Simulation summary

Task: estimate the HSE06 (partly with r²SCAN force constants) + T-matrix and Boltzmann transport result for Mg on Ga's site in wurtzite GaN (space group P63mc) (charge -1, no free-carrier scattering, 1e20 defects/cm³) (remark: the same calculation in r2SCAN missed its lab check on dopants that give free carriers; the defect's scattering is probably a little low).
Answer: lattice thermal conductivity perpendicular to the c axis at 300 K 171 W/m-K and phonon thermal conductivity parallel to the c-axis at T = 300 K 164 W/m-K

Q: What does PBEsol (partly with r²SCAN force constants) + T-matrix and Boltzmann transport give for Ta on C's site in 4H-SiC (space group P63mc) (4H polytype, quasi-cubic (k) C site, charge +1, Ta relaxed off the site, no free-carrier scattering, 1e20 defects/cm³, averaged over directions) (remark: the same calculation in r2SCAN missed its lab check on dopants that give free carriers; the defect's scattering is probably a little low; from a small supercell, whose images affect the defect strongly)?
A: The lattice thermal conductivity κL at 300 K including only the force-constant perturbation of the defect is 182 W/m-K.

Task: estimate the HSE06 (partly with r²SCAN force constants) + T-matrix and Boltzmann transport result for an interstitial iron atom (Feᵢ) in sapphire (aluminum(III) oxide) (q = +2, without phonon-carrier scattering, orientational average) (remark: the same calculation in r2SCAN missed its lab check on dopants that give free carriers; the defect's scattering is probably a little low).
Answer: lattice heat conductivity for 1 × 10¹⁷ defects per cubic centimetre at 300 K 37.3 W/m-K, phononic thermal conductivity at 300 K with 1 × 10¹⁸ defects per cubic centimeter 37.2 W/m-K, κL at 300 K with 1 × 10¹⁹ defects/cm³ 36.2 W/m-K, lattice thermal conductivity at 300 K for a defect concentration of 1 × 10²⁰ cm⁻³ 29.7 W/m-K and phonon heat conductivity for 1 × 10²¹ defects per cubic centimeter at 300 K 16.1 W/m-K

Q: What does HSE06 (partly with r²SCAN force constants) + T-matrix and Boltzmann transport give for an interstitial cobalt atom (Coᵢ) in carbon (space group Fd3̄m) (q = -1, defect density 1×10²⁰ cm⁻³, without phonon-carrier scattering) (remark: the same calculation in r2SCAN missed its lab check on dopants that give free carriers; from a small supercell, whose images affect the defect strongly)?
A: The κL (300 K, massless defect, IFC perturbation only) is 577 W/m-K.

Q: What does HSE06 (partly with r²SCAN force constants) + T-matrix and Boltzmann transport give for an aluminum dopant on a zinc site (AlZn) in IGZO (space group R3m) (ordered structure, +1 charge state, defect concentration 1×10²⁰ cm⁻³, electron-phonon scattering neglected) (remark: the same calculation in r2SCAN missed its lab check on dopants that give free carriers; the defect's scattering is probably a little low; the real, disordered material conducts heat much less well)?
A: The lattice thermal conductivity perpendicular to the c axis at 300 K is 25.4 W/m-K and the phonon thermal conductivity parallel to the c-axis at T = 300 K is 18.5 W/m-K.

Q: What does PBEsol (partly with r²SCAN force constants) + T-matrix and Boltzmann transport give for a silicon dopant on a nitrogen site (SiN) in wurtzite aluminium nitride (space group P6₃mc) (charge state -1, free-carrier scattering neglected, defect concentration 1 × 10²⁰ cm⁻³, directionally averaged) (remark: the same calculation in r2SCAN missed its lab check on dopants that give free carriers; the change in the bonds probably reaches beyond the atoms calculated)?
A: The κ_lat at 300 K with the defects modeled as pure mass disorder is 278 W/m-K.

Task: estimate the HSE06 (partly with r²SCAN force constants) + T-matrix and Boltzmann transport result for interstitial Si in zinc-blende BP (space group F-43m) (neutral) (remark: the same calculation in r2SCAN missed its lab check; from a small supercell, whose images affect the defect strongly).
Answer: lattice heat conductivity for 1 × 10¹⁷ defects per cubic centimetre at 300 K 532 W/m-K, phononic thermal conductivity at 300 K with 1 × 10¹⁸ defects per cubic centimeter 501 W/m-K, κL at 300 K with 1 × 10¹⁹ defects/cm³ 369 W/m-K, lattice thermal conductivity at 300 K for a defect concentration of 1 × 10²⁰ cm⁻³ 182 W/m-K and phonon heat conductivity for 1 × 10²¹ defects per cubic centimeter at 300 K 70.0 W/m-K

Task: estimate the r²SCAN + T-matrix and Boltzmann transport result for C on O's site in β-Ga2O3 (space group C2/m) (threefold (two tetrahedral Ga neighbors) O site, neutral, C relaxed off the site, 1e20 defects/cm³, axes b < c < a) (remark: this method missed its lab check).
Answer: lattice thermal conductivity along the a axis at 300 K 13.1 W/m-K, lattice thermal conductivity along the b axis at 300 K 20.2 W/m-K and κ_lat normal to the ab plane at 300 K 16.6 W/m-K

Task: estimate the r²SCAN + T-matrix and Boltzmann transport result for a boron dopant on a silicon site (BSi) in β-trisilicon tetranitride (space group P6₃/m) (charge state -1, free-carrier scattering neglected, defect concentration 1 × 10²⁰ cm⁻³, directionally averaged) (remark: this method missed its lab check on dopants that give free carriers; the defect's scattering is probably a little low; this method makes the pure crystal's conductivity far too high).
Answer: lattice thermal conductivity at 300 K with a boundary scattering length of 20 nm 22.3 W/m-K, lattice thermal conductivity at 300 K with a boundary scattering length of 100 nm 54.9 W/m-K and lattice thermal conductivity at 300 K with a boundary scattering length of 1000 nm 115 W/m-K